Computed values

| Compound | Space group | Theory | Atomic volume [Å3/atom] |
|---|---|---|---|
| TiHfS₂Se₂ | P1 | rVV10 | 23 |